DFT results

crystal; symmetry; functional; calculated E_g [eV]
Mg4S2SeTe; Amm2; DSH; 3.3